First-principles data

Compound; Symmetry; Functional; Remark; ΔE_mix vs. Imm2 CuGe2As3 and Imm2 CuGe2Sb3 [meV atom⁻¹]
CuGe2Sb2As; Cm, monoclinic; LDA; doubtful: it includes the strain energy of another functional's geometry; -4.265